With r²SCAN, we obtain for Co2 Ni1 Pt1 (Pmma) (at 8 GPa) a DOS near E_F (about ±0.2 eV) of 0.781 states/eV per atom, a degree of spin polarisation around E_F of -61.80 % and a maximum site-projected spin moment of 1.940 μ_B.

Calculations on B2 CoGa (Pm-3m) (-1.5% biaxial strain in the (111) plane) with PBEsol+DMFT yield a largest screened d-shell local moment in the paramagnetic phase of 0.196 μ_B, a largest instantaneous d-shell moment m_inst of 1.362 μ_B and a QP mass enhancement of 1.471.